DFT results

We ran r²SCAN on a ScSbO4(100) slab (P21212, no. 18) and found that its surface energy is 1.48 J/m².